First-principles data

## gaseous GeCl3(NHMe)⁺, doublet, cation of: trichloro(methylamino)germane
ωB97X-D3(BJ) results
Hirshfeld charge on Ge: 0.52 e
Hirshfeld charge q(Cl) per atom: -0.01 e
Hirshfeld charge on the methylamido ligand: 0.52 e
unpaired spin population on germanium from Hirshfeld analysis: 0.03
Hirshfeld spin population on each Cl atom: 0.02
Hirshfeld spin population on the methylamido ligand: 0.94

## EtCOOH adsorbed on fluorinated monoclinic HfO2(-111), with 18.3 F per nm², undissociated, 0.76 molecules/nm²
r²SCAN+rVV10 results
remark: not checked against measurements; the surface is metastable, as it has a lower form; a bond of the surface opens
electronic adsorption energy ΔE_ads, exothermic negative: -1.56 eV

## uncovered (0001) face of ruthenium, band of the antisymmetric B-Cl stretch of Cl bonded to B and Ru (mixed with the Ru-B stretch of B bonded to two Cl and three Ru; one mode per cell) at the reacting site after the step BCl3 → BCl2* + Cl*, lateral cell size 1.0 nm²
DFT-PBEsol results
remark: such values missed their lab check in r2SCAN+rVV10; the product may have lower forms
harmonic frequency: 613 cm⁻¹

## bare W(110), reaction [C2H3O2]* + HfCp2Me2 → Me* + [C2H3O2]Hf(C5H5)2Me* (HfCp2Me2 = bis(cyclopentadienyl)dimethylhafnium) at a full inhibitor layer of acetic acid (bound by AcOH → C2H3O2* + ½ H2; 7.4 per nm²), less one molecule per cell,, 1.48 nm² cell, gas at 10 Pa
transition-state theory on r²SCAN+rVV10 results
remark: not checked against measurements; from a constrained structure, not a true saddle; with estimated vibrations
Arrhenius activation energy E_a with the adsorbed state as initial state, T = 250 °C: 3.56 eV
log10 of the frequency factor for reaction of the adsorbed molecule in s⁻¹ at 250 °C: 10.0
log10 of the rate constant from the adsorbed state in s⁻¹ at 250 °C: -24.3
log10 of the reactive uptake coefficient at 250 °C: -38.5

## β-Si3N4, substitutional arsenic impurity at the nitrogen site, 3-fold Si-coordinated N site, mean distance 1.74 Å, total magnetic moment 1 μB for q = -1 and 0 μB for q = -2, metastable configuration for q = -2
HISS results
remark: one charge is never the lowest (negative U); this method missed its lab check
E(2-/1-) - E_VBM: 5.82 eV
E_CBM - E(2-/1-): 0.80 eV

## adsorbed C2H5 on the (111) surface of platinum, simulation cell of 1.29 nm² in the surface plane
rev-vdW-DF2 results
remark: a forced packing, past saturation
ΔE_f per adsorbate at 10.1 nm^-2 vs. CH4(g) and H2(g), mean: 2.12 eV

## gaseous MoCp2Br2, name: dibromobis(cyclopentadienyl)molybdenum
binary-encounter-Bethe (BEB) theory on Hartree-Fock orbitals with an ωB97M-V threshold results
remark: not checked against measurements; Hartree-Fock's electronic state may differ from DFT's
total EI cross section (8 eV): 0.313 Å²
total EI cross section (10 eV): 1.59 Å²
total EI cross section (12 eV): 4.07 Å²
total EI cross section (15 eV): 8.57 Å²
total EI cross section (20 eV): 15.7 Å²
total EI cross section (30 eV): 25.7 Å²

## Si-I, substitutional silver dopant
DFT (r2SCAN) results
remark: this charge state isn't settled
shortest Ag–Si separation, defect charge -1: 2.38 Å
distance of the Ag atom from the lattice site, charge -1: 0.08 Å

## polar orthorhombic (Pca21) Hf0.5Zr0.5O2 with Co on 9.38% of the cation sites and compensating vacancies on 4.69% of the O sites, zero stress, one Zr15Hf14Co3O61 special quasirandom structure (SQS)
r²SCAN+rVV10 results
direction-averaged clamped-strain static permittivity: 24.9
static dielectric tensor component ε_11 at fixed strain, with 1 along the long axis a: 20.3
b-axis static k value at fixed strain: 24.7
static relative permittivity ε_r along the polar c-axis at constant strain: 29.7

## amorphous InGaZnO4 with 6.9 OH/nm², reaction O-H* + MoO2Cl2 → O-MoO2Cl* + HCl (first ligand exchange), 1.16 nm² slab cell
r²SCAN+rVV10 results
remark: not checked against measurements; one patch of a glass that a learned potential made
precursor-state adsorption energy before reaction (negative = bound): -1.85 eV
reaction energy from separated reactants to separated products: -1.00 eV
pre-desorption reaction energy, from separated reactants to adsorbed products: -1.35 eV
energy required to desorb the gaseous product: 0.34 eV

## aqueous cleavage of the Si-Si bond of SiF-Si under the dimer of a nine-atom cage cut from Si(100) and capped with H (a cluster model of silicon) by F⁻, associative pathway, 3 additional explicit waters, etchant concentration 1 mol/L
ωB97M-V/SMD//B3LYP-D4 results
remark: this method missed its lab check; rough, as its top isn't a saddle
gas-phase electronic term ΔE‡_gas of the Gibbs energy of activation at 25 °C: -92.5 kJ/mol
continuum solvation correction ΔΔG_solv to the free-energy barrier at 25 °C: 92.7 kJ/mol
ΔZPE‡ at 25 °C: 4.2 kJ/mol
thermal enthalpy contribution to the Gibbs free energy of activation at 25 °C: -0.2 kJ/mol
contribution of the entropy of activation to ΔG‡ at 25 °C (−TΔS‡): 58.4 kJ/mol

## the reaction (CH3)3CNH* → (CH3)3CN* + H* on Mo(321)
rev-vdW-DF2 results
remark: this method missed its lab check
E_a from the adsorbed reactant: 0.85 eV

## α-cristobalite SiO2(101) with 4.9 single silanols per nm², reaction O-Hf(NEtMe)3* → O-Hf(NEtMe)(NMeCHMe)* + HNEtMe (hydrogen transfer between ligands; following O-H* + Hf(NEtMe)4 → O-Hf(NEtMe)3* + HNEtMe; the grafted Hf is bonded to one O and one OH of the surface), 1.63 nm² cell
ωB97M-V//r²SCAN+rVV10 results
remark: not checked against measurements; other bonds change too
reverse barrier height with respect to the products in their adsorbed state: 1.04 eV
overall reaction barrier, maximum energy rise from any state to a subsequent state, including product desorption: 1.95 eV

## aqueous cleavage of the Si-F bond of Si(OSiH3)2(OH)-F (a cluster model of fluorinated SiO2) by water, in neat water with 3 additional explicit waters, associative route
ωB97M-V/SMD//B3LYP-D4 results
remark: this method missed its lab check
G(reactant complex) − G(separated reactants) at 25 °C: 15.0 kJ/mol
Gibbs energy of activation Δ‡G for TS1 measured from the isolated reactants (formation of the Si-O bond, 25 °C): 37.8 kJ/mol
ΔG(INT1, adduct) at 25 °C relative to separated reactants: 31.1 kJ/mol
relative Gibbs energy of TS2 (3 H transfers, 25 °C, separated reactants = 0): 58.1 kJ/mol
ΔG(separated reactants → adduct Int2) at 25 °C: 53.1 kJ/mol
ΔG(separated reactants → TS3, 25 °C) for Si–F cleavage coupled with 2 H transfers: 64.7 kJ/mol

## amorphous sp²-bonded BN, reaction B-N + HF → B-F + H-N of one molecule with one B-N bond, at the bond with the lowest transition state found
r²SCAN on r²SCAN+rVV10 geometries results
remark: barely checked against measurements; the glass is a bond-switching model; probably about 0.2 eV too low, to judge by coupled cluster on molecules; the molecule may have easier ways to react
reaction barrier measured from the molecule's most stable state beside the bond: 0.04 eV

## TiN (Fm-3m), (100) surface, unreconstructed
LDA on rescaled PBEsol geometries results
remark: not checked against measurements
surface energy γ: 1.71 J m-2

## neutral Ti atom interacting with a neutral Kr atom in vacuum, lowest-energy state found, ratio of the interatomic potential to the unscreened nuclear repulsion
scalar-relativistic r²SCAN results
remark: not checked against measurements
screening function φ(0.6 Å): 0.0411
screening function φ(0.7 Å): 0.0298
screening function φ(0.8 Å): 0.0218

## amorphous indium gallium zinc oxide with an atomic ratio of In:Ga:Zn = 2:1:2, Zn atom (with a share of the trapped electrons; neighbours O at 1.98 and 2.07 Å; nearest metal Zn at 2.41 Å; 2.55 Å from the defect) at an O vacancy holding one H (charge -1; as H on metal; the missing O was bonded to 2 In and 2 Zn; nearest metals In at 2.2 Å, In at 2.2 Å, Zn at 2.5 Å, Zn at 2.9 Å and Zn at 3.0 Å)
DFT (r2SCAN) results
remark: such values missed their lab check; a learned potential made the glass; it may ionize in a larger cell; metals trap two of the electrons, and in HSE06 such forms are almost never as stable as charge +1; includes a lasting rearrangement of the glass
⁶⁷Zn NMR quadrupolar coupling parameter C_Q: 35.2 MHz
quadrupole asymmetry parameter η: 0.55

## neutral Ru atom interacting with a neutral I atom in vacuum, lowest state found, E(AB) − E(A) − E(B)
scalar-relativistic ωB97M-V results
remark: not checked against measurements
interaction energy at a separation of 0.8 Å: 652.7 eV
interaction energy at a separation of 0.9 Å: 412.7 eV
interaction energy at a separation of 1 Å: 267.5 eV
interaction energy at a separation of 1.1 Å: 175.0 eV
interaction energy at a separation of 1.2 Å: 114.1 eV
interaction energy at a separation of 1.3 Å: 74.30 eV

## InF3(01-12), ligand transfer F* + HCl → Cl* + HF, which hands Cl to a top In atom (originally bonded to 6 F), lateral cell area of 1.17 nm²
RPBE//r²SCAN+rVV10 results
remark: not checked against measurements
adsorption energy of the unreacted molecule (negative = exothermic): 0.12 eV
reaction energy from the separated reactants to the separated products: -0.21 eV
energy of the adsorbed product state with respect to the separated reactants: -0.59 eV
E_des(product): 0.38 eV

## hydrogen-terminated Al0.25Ga0.75N(000-1) surface, reaction Mg(C5H5)2(g) + H* → MgC5H5* + C5H6(g) (exchange with a surface group; the molecule's C atom bonds to the surface group's H atom, and the rest of the molecule stays on the surface) at a surface N atom, H coverage of 3/4 monolayer, surface supercell of 1.04 nm²
rev-vdW-DF2//r²SCAN+rVV10 results
remark: not checked against measurements; one random arrangement of the alloy
precursor-state adsorption energy before reaction (negative = bound): -0.72 eV
reaction energy from separated reactants to separated products: -0.07 eV
pre-desorption reaction energy, from separated reactants to adsorbed products: 0.34 eV

## lone Ir atom on unsupported monolayer 1H-MoS2 with one S vacancy on the upper face, under 2% in-plane biaxial tension
rev-vdW-DF2 on r²SCAN+rVV10 geometries results
remark: not checked against measurements; from below, a trap on the path costs more to leave
energy barrier for penetration through the sheet from above, measured from the landing site: 3.25 eV
through-sheet diffusion barrier from below, starting at the landing site: 1.02 eV

## 5-layer stack of MoS2 in AbA BaB AcA CaC AcA stacking, registry given bottom first, anions in caps
DFT (LDA) results
remark: not checked against measurements; the LDA lacks long-range dispersion
layer-layer binding energy per vdW interface: 12.80 meV Å⁻²

## gas-phase reaction [Al(OSiMe3)3]2 → 2 Al(OSiMe3)3
a collision-limit estimate on ωB97M(2)//PBE0-D3(BJ) results
remark: not checked against measurements
upper-limit estimate of log10(k_∞ / s⁻¹) at T = 200 °C: -9.8
upper-limit estimate of log10(k_∞ / s⁻¹) at T = 300 °C: -4.2
upper-limit estimate of log10(k_∞ / s⁻¹) at T = 400 °C: -0.3